We ran binary-encounter-Bethe (BEB) theory on Hartree-Fock orbitals with an ωB97M-V threshold on gaseous MoCl4(thf)2 (name: tetrachlorobis(tetrahydrofuran)molybdenum) (remark: not checked against measurements; its ionization threshold is unsure) and found that its total electron-impact ionization cross section Q$_{ion}$(50 eV) is 36.4 Å², its total electron-impact ionization cross section Q$_{ion}$(70 eV) is 38.9 Å², its total electron-impact ionization cross section Q$_{ion}$(100 eV) is 38.0 Å², its total electron-impact ionization cross section Q$_{ion}$(200 eV) is 30.4 Å², its total electron-impact ionization cross section Q$_{ion}$(500 eV) is 17.9 Å² and its total electron-impact ionization cross section Q$_{ion}$(1000 eV) is 10.9 Å².

We ran r2SCAN-D4/SMD//B3LYP-D4 on the wet-etch step in which HCl in water breaks the Zn-Se bond of the ZnSe cluster model Zn(OH)(H$_2$O)$_2$-SeH (extra explicit H2O: 3, etchant: 1 mol/L, preassociated, pathway: metal binds incoming ligand first) (remark: this method missed its lab check; includes the metal's uptake of water; the metal may hold too few waters) and found that its ΔG of the reactant complex vs. separated reactants (25 °C) is -61.1 kJ/mol, its G$_{rel}$ of the 1st TS (forming Zn–Cl bond, 25 °C, zero at separated reactants) is -42.4 kJ/mol, its Gibbs free energy of the intermediate (bond intact, new non-water ligand on the metal) relative to the separated reactants at 25 °C is -76.7 kJ/mol, its Gibbs free energy of TS2 (Zn–Se bond cleavage) relative to the separated reactants at 25 °C is -21.0 kJ/mol and its ΔG(separated reactants → product complex) at 25 °C is -33.9 kJ/mol.

We ran r2SCAN ΔSCF on r2SCAN+rVV10 geometries on a surface Al atom (bonded to 6 Ru and 3 Al, and to C of the adsorbate; 0.1 Å below the adsorbate-free surface's top heavy atom) beside intact adsorbed phenol on bare RuAl(110) (coverage 1.00 per nm²) (remark: its lab check passed, but had no case like this) and found that its Al 2p3/2 CLS relative to the substrate component is 0.48 eV, its initial-state contribution to the substrate-referenced aluminum 2p3/2 binding-energy shift is 0.64 eV and its screening component of the substrate-referenced aluminum 2p3/2 binding-energy shift is -0.16 eV.

We ran HSE06 on the Ge$_{\mathrm{Zr}}$–O$_{\mathrm{i}}$ center in monoclinic ZrO$_2$ (space group P2$_1$/c) (charge +1, spin 1/2, about C1 symmetry, nucleus: O with 1 O at 1.32 Å, 1 Ge at 1.97 Å and 2 Zr at 2.56 to 2.83 Å, part of the defect, 1.32 Å from the atom with the most spin) and found that its smallest-magnitude principal value of the ¹⁷O hyperfine tensor is 38.1 MHz, its oxygen-17 hyperfine interaction tensor eigenvalue with the middle absolute value is 43.3 MHz, its ¹⁷O A-tensor eigenvalue of largest magnitude is -205 MHz and its core-polarization contribution to the ¹⁷O isotropic hyperfine coupling constant is 68.4 MHz.

When the reaction Ga-O + CH3OH → Ga-OCH3 + H-O of one molecule with one Ga-O bond in glassy InGaZnO$_4$ (for one 1.84 Å Ga–O bond chosen for its low-energy transition state, attacked Ga coordinated by 4 O, leaving O by 3 Ga, Ga–O–Ga angles 114° and 152° to that bond) is calculated with PBE0-D3(BJ) on r2SCAN+rVV10 geometries (remark: barely checked against measurements; a learned potential made the glass; other bonds change too; probably about 0.2 eV too low, to judge by coupled cluster on molecules; the search is unsure in glasses with a metal; the attacked bond doesn't fully break; a higher saddle may lie on the way), the transition-state energy relative to the gas-phase molecule and pristine glass is 0.94 eV.

We ran a mean-field microkinetic model on r2SCAN+rVV10//rev-vdW-DF2 (worse than guessing on published processes) on thermal ALD of Co on Co(0001) from Co(Me-amd)2, then B2H6 (doses: 10 Pa for 2 s then 100 Pa for 10 s, with 5 s purges, Me-amd: N,N'-dimethylacetamidinate) (remark: this model missed its lab check; the model has no sink for the precursor's carbon, so any that stays limits growth; the precursor may be bound too weakly, as this method favours another spin; saturation is unsure, as dense layers rebuild the surface; no growth of Co, with solid B favoured; that may be false, as this functional puts deposition too far uphill) and found that its net Co GPC at 100 °C is 0.0054 atoms/nm², its net Co GPC at 200 °C is 0.00 atoms/nm², its net Co GPC at 300 °C is 0.00 atoms/nm² and its net Co GPC at 400 °C is 0.00 atoms/nm².

When gaseous Te(SH)2 (name: bis(sulfanyl)tellurium) is calculated with binary-encounter-Bethe (BEB) theory on G0W0 levels//ωB97X-D3(BJ) (remark: not checked against measurements), the Maxwellian electron-impact ionization rate coefficient at T$_e$ = 2 eV is 8.6e-16 m³/s, the Maxwellian electron-impact ionization rate coefficient at T$_e$ = 3 eV is 5.7e-15 m³/s, the Maxwellian electron-impact ionization rate coefficient at T$_e$ = 5 eV is 3e-14 m³/s and the Maxwellian electron-impact ionization rate coefficient at T$_e$ = 10 eV is 1.3e-13 m³/s.

We ran PBEsol ΔSCF on r2SCAN+rVV10 geometries on a surface Hf atom (bonded to 6 O, and to I of the adsorbate; 3.1 Å below the adsorbate-free surface's top heavy atom) beside intact adsorbed SiI4 on am-HfO$_2$ with a surface OH concentration of 6.7 per nm² (surface concentration Γ = 0.84 nm⁻²) (remark: its lab check passed, but had no case like this; one small patch, and a learned potential made the glass; its calibration, in a metal, may not carry over; at best metastable, as a reacted form is lower; less sure for a transition metal in a compound) and found that its Hf 4f7/2 BE (vs. E$_{vac}$ of the adsorbate-free surface, one-point calibration to experiment) is 20.54 eV.

We ran DD-PBE0 on HSE06 geometries on the Mn$_{\mathrm{Ga}}$–Sn$_{\mathrm{Ga}}$ center in wurtzite GaN (space group P6$_3$mc) (charge 0, spin 5/2, about C1 symmetry, nucleus: Ga with 4 N at 1.90 to 1.96 Å, 3.14 Å from the atom with the most spin) (remark: the isotropic part lacks core polarization) and found that its isotropic hf interaction constant a of ⁶⁹Ga is 8.80 MHz and its axial hyperfine coupling constant b of ⁶⁹Ga (with A∥ = a + 2b) is 0.59 MHz.

We ran transition-state theory on r2SCAN+rVV10 with PBEsol's prefactor on a single Co adatom on Rh(110) (remark: this method missed its lab check on barriers; the slab's magnetism may be an artefact; the prefactor is assumed, and may be tenfold off) and found that its surface exchange rate per path for the adatom at 25 °C is 180 s⁻¹, its surface exchange rate per path for the adatom at 100 °C is 19000 s⁻¹, its surface exchange rate per path for the adatom at 250 °C is 3.9e+06 s⁻¹ and its surface exchange rate per path for the adatom at 400 °C is 7.4e+07 s⁻¹.

When Ga on Si's site next to interstitial Cu in α-quartz SiO2 (space group P3221) (charge 0) is calculated with r2SCAN, the mean QTAIM charge q(O) of 2 atoms 1.4 Å from the centre of the defect is -1.48 e, the Bader effective charge of an individual O atom at a distance of 2.7 Å from the defect center is -1.48 e, the Bader effective charge of an individual Si atom at a distance of 2.7 Å from the defect center is 3.25 e, the Bader effective charge of an individual Si atom at a distance of 2.8 Å from the defect center is 3.25 e, the Bader effective charge of an individual O atom at a distance of 2.9 Å from the defect center is -1.48 e and the Bader effective charge of an individual O atom at a distance of 3.3 Å from the defect center is -1.60 e.

When Sr on Al's site in Al4Sb3As (space group P-43m) (an ordered alloy) is calculated with HSE06 (remark: not checked against measurements), the max. stable charge state q is 0.00 e and the minimum stable charge q$_{min}$ is -1 e.

When Ge_Si at the C-core 90° Shockley partial in the basal plane of SiC (space group P6$_3$mc) (4H polytype, Burgers vector 1/3⟨1-100⟩, line along ⟨11-20⟩, glide plane (0001), core structure: glide set, with the double-period reconstruction, one defect per 12.3 Å of line) is calculated with r2SCAN, the shortest interatomic distance to Ge at the core in charge state 0 is 1.96 Å, the Loewdin partial charge of the germanium atom at the dislocation core, for overall defect charge 0 is 0.88 e, the distance of the lowest-energy site from the dislocation core centre, charge state 0 is 3.6 Å and the percentage excess in Voronoi volume, in the pristine core, at its preferred site in charge state 0 is 6.5 %.

We ran DD-r2SCAN on Sb on La's site in hexagonal La2O3 (space group P-3m1) (net spin 0 μB at charge 0 and 1 μB at charge -1) (remark: one charge is never the lowest (negative U); from an extrapolated curve; such values missed their lab check) and found that its relaxation energy in charge state -1, from the equilibrium geometry of charge state 0 is 1.99 eV and its S (q = -1, from the q = 0 geometry) is 94.

We ran rev-vdW-DF2 on the AbC BcA-stacked ZrSSe/ZrSe$_2$ heterobilayer with ZrSSe on top, ordered S-Zr-Se from the bottom (stacking listed bottom to top, anions in uppercase, layers strained to a common in-plane lattice constant) (remark: not checked against measurements) and found that its electrostatic potential step Δφ across the slab (vacuum above minus below) is -98.7 mV, its interlayer shear mode of rigid layers is 9.9 1/cm and its rigid-layer LBM frequency is 32.3 1/cm.

We ran DD-r2SCAN on Ni$_{\mathrm{B}}$ in cubic BAs (global-minimum configuration found for each charge state) (remark: not checked against measurements) and found that its defect relaxation volume for q = 0 is 10.4 Å3, its slope of the defect formation energy versus biaxial strain in the (001) plane (tensile positive) for charge state 0 is -145 meV/% and its strain coefficient of the formation energy for uniaxial stress along [110], tension positive, charge state q = 0 is -71 meV/%.

We ran HSE06 on Pt$_{\mathrm{C}}$ in cubic diamond (C) (charge state -2, S = 1, approximately C_3v symmetry) (remark: the ground state is unsure) and found that its total net spin on carbon atoms is 1.36 electrons and its total net spin on platinum atoms is 0.64 electrons.

We ran rev-vdW-DF2 on atomic H coadsorbed with 1.2 preadsorbed C$_6$H$_6$ per nm² on Mo(321) (A = 1.67 nm²) (remark: this method missed its lab check on clean surfaces) and found that its ΔE$_f$ (vs. H$_2$(g)) is -0.81 eV.

We ran HSE06 ΔSCF on r2SCAN+rVV10 geometries on a Cl atom (bonded to Si, and to Si of the surface; Cl-Si 2.18 Å, Cl-surface Si 2.19 Å; one of 2 alike) of intact adsorbed Si2Cl6 on bare (0001) face of beta-Si$_3$N$_4$ (surface concentration Γ = 0.67 nm⁻²) (remark: its lab check passed, but had no case like this; the surface is metastable, as it has a lower form; partly dissociated, with a bond stretched by over 18%; at best metastable, as a reacted form is lower) and found that its Cl 2p3/2 BE (vs. E$_{vac}$ of the adsorbate-free surface, one-point calibration to experiment) is 205.96 eV.

We ran PBEsol on rescaled r2SCAN geometries on a freestanding (11$\bar{2}$0) thin film (t = 0.2 nm) of Al$_3$Ni$_2$ (space group P$\bar{3}$m1) (1 atom thick, at 300 K, current in the [1$\bar{1}$00] direction) (remark: not checked against measurements) and found that its G$_{ball}$/W is 3.13 G₀/nm, its area-normalized ballistic conductance is 1.21 ×10¹⁵ S/m², its ballistic conductance per unit area relative to bulk is 2.00 and its conductivity relative to bulk at the same constant relaxation time is 1.36.

We ran RPBE ΔSCF on r2SCAN+rVV10 geometries on an N atom (in C6H18N3Ti; bonded to 2 H and Ti) of the adsorbed product of the step N-Ti(NEtMe)3* + NH3 → N-Ti(NH2)(NEtMe)2* + HNEtMe (earlier: Ti(NEtMe)4 binds at N-H and loses NEtMe as HNEtMe) on TiN(111) slab capped by a complete layer of NH in place of the next N plane (surface concentration Γ = 1.08 nm⁻²) (remark: not checked against measurements; an idealized termination; the product may have lower forms; the hole is probably overscreened in this small cell) and found that its E$_B$(N 1s) + Φ(adsorbate-free surface) − E$_B$(N 1s of N bonded to 3 H in gas-phase NH$_3$) is -5.56 eV.

We ran r2SCAN+rVV10//rev-vdW-DF2 on the elementary step SiIOH* + * → SiOH* + I* on Mo$_5$Si$_3$(110) with Si termination (remark: not checked against measurements) and found that its reaction energy with each species adsorbed separately is -0.68 eV.

We ran ωB97M-V/SMD//B3LYP-D4 on the aqueous cleavage of the Ge-Ge bond of Ge(OH)3-GeH3 (a cluster model of germanium) by acid hydrolysis with H3O⁺ (3 further explicit waters, etchant at 1 mol/L, associative path) (remark: this method missed its lab check; probably too high, as the hydronium must stay beside the bond) and found that its ΔG of the reactant complex vs. separated reactants (25 °C) is 22.0 kJ/mol, its ΔG‡(TS1) vs. separated reactants (Ge–O formation + H transfer, 25 °C) is 42.4 kJ/mol, its Gibbs free energy of the first intermediate (adduct) relative to the separated reactants at 25 °C is 41.3 kJ/mol, its G$_{rel}$ of TS2 (Ge–Ge scission + 2 H transfers, 25 °C, zero at isolated reactants) is 208.1 kJ/mol, its second-intermediate free energy referenced to the free reactants (bond broken, entering group bonded to the centre, 25 °C) is 207.6 kJ/mol and its ΔG(separated reactants → product complex) at 25 °C is 41.0 kJ/mol.

When SiH$_3$SiHSiH$_3$(ads) on TiSi$_2$(111) (C54 phase, Si-terminated, precovered with CH$_3$CH(CH$_3$)O at 4.4 × 10¹⁴ cm⁻²) (A = 1.36 nm²) is calculated with RPBE//rev-vdW-DF2 (remark: the same calculation in rev-vdW-DF2 missed its lab check on clean surfaces; the surface itself rearranges; an adsorbed state may be short-lived; the layer has a lower arrangement that the search missed; the search may have missed a lower arrangement of the layer), the formation energy referenced to gas-phase SiH$_4$ and H$_2$ is 3.42 eV and the ΔΔE_ads vs. clean surface (positive = weaker binding) is 3.17 eV.

When Nb on Al's site in alpha-Al2O3 (space group R-3c) (net spin 1 μB at charge +1 and 2 μB at charge 0) is calculated with r2SCAN (remark: such values missed their lab check), the emission linewidth at 0 K for electron capture by the +1 charge state is 0.73 eV and the FWHM at 0 K of the luminescence from hole capture by a centre of charge 0 is 0.69 eV.

When the reaction Ru(MeCp)2* + O* → Ru(cyclo[C(CH2)CHCHCHCH])(MeCp)* + OH* on Ru(0001) precovered with 7.5 O per nm² (A = 1.59 nm²) is calculated with r2SCAN+rVV10//rev-vdW-DF2 (remark: the same calculation in rev-vdW-DF2 missed its lab check on clean surfaces' barriers), the E$_{TS}$ − E$_{IS}$, with the reactants adsorbed separately as the initial state is 1.70 eV.

When the reaction Ba* + 2 F* + 2 HCOOH(g) → Ba vacancy + Ba(HCOO)2(g) + 2 HF(g) at a top Ba atom (originally bonded to 7 F) on BaF$_2$(111) surface (cell area 1.48 nm²) is calculated with ωB97M-V//r2SCAN+rVV10 (remark: r2SCAN+rVV10 missed its lab check on which materials etch), the overall reaction energy per atom removed is 5.67 eV.

When an O atom (bonded to 4 Zn; 2.92 Å from the defect) at an O vacancy (charge +2; the missing O was bonded to 1 In, 1 Ga and 2 Zn; nearest metals Zn at 2.1 Å, Zn at 2.3 Å, In at 2.4 Å, Ga at 2.4 Å and Zn at 3.3 Å) in amorphous indium gallium zinc oxide with an atomic ratio of In:Ga:Zn = 2:1:3 is calculated with LAK on r2SCAN geometries (remark: such values missed their lab check; a learned potential made the glass), the ¹⁷O quadrupole coupling C_Q (eQV_zz/h) is -2.52 MHz.

When N_O defect near the interface between amorphous HfO$_2$ and the amorphous InGaZn$_4$O$_7$ beneath it (distance to interface 2 = 4.0 Å, in a-InGaZn$_4$O$_7$, nearest neighbors 1 × Ga, 2 × Zn) is calculated with r2SCAN (remark: one site in one model; shallow levels aren't counted; includes a wider rearrangement of the stack; a more oxidized form may be more stable), the lowest-formation-energy charge state with the Fermi level at the valence band edge of amorphous InGaZn$_4$O$_7$ is 5 e and the stable charge q with the Fermi energy at the amorphous InGaZn$_4$O$_7$ conduction-band edge is -1 e.

We ran PBEsol on r2SCAN+rVV10 geometries on a polar Pca2_1 HfO$_2$(001) slab between the (110) faces of two tungsten electrodes shorted together (8 cation planes thick, bcc W strained to fit the film, abrupt single-domain model, polarization counted from cubic fluorite, with 1/2 N added for each outermost cation at its top interface, polarized toward the top interface) (remark: not checked against measurements; includes any change in the interface's reconstruction) and found that its nitrogen addition energy measured from the stoichiometric interface, with an uncorrected N$_2$ reference at 0 K is -2.08 eV per N added.

We ran r2SCAN on an In atom (bonded to 5 O; 3.85 Å from the defect) at an O vacancy (charge 0; the missing O was bonded to 2 In and 2 Zn; nearest metals In at 1.4 Å, Zn at 1.7 Å, In at 2.6 Å, Zn at 2.7 Å and Zn at 3.0 Å) in non-crystalline In-Zn oxide of metal composition In:Zn = 1:1 (remark: such values missed their lab check, which had only other elements; a learned potential made the glass; it may ionize in a larger cell) and found that its indium-115 quadrupolar coupling C_Q is 324 MHz and its η (EFG) is 0.33.

We ran RPBE on r2SCAN geometries on Re$_{\mathrm{Mo}}$ in MoSi$_2$ (space group I4/mmm) (chemical potentials bounded by the elemental phases or spontaneous vacancy formation, competing compounds not considered) (remark: not checked against measurements; may not be converged with the cell's size) and found that its solution energy of Re under Mo-rich conditions, relative to bulk Re is 0.35 eV and its solution energy of Re under Si-rich conditions, relative to bulk Re is -1.03 eV.